Calculated properties

At the DFT-r2SCAN level, HoScS$_3$ [Pnma] shows a shortest Sc–S distance of 2.52 Å and a shortest Ho–S distance of 2.72 Å.

At the DFT-r2SCAN level, YMg4Cu [Pmma] shows a shortest Mg–Cu distance of 2.63 Å and a shortest Y–Cu distance of 2.96 Å.